## Zn7W [Fm-3m]
optPBE-vdW results
N(E) within ~0.2 eV of EF: 0.283 states/eV per atom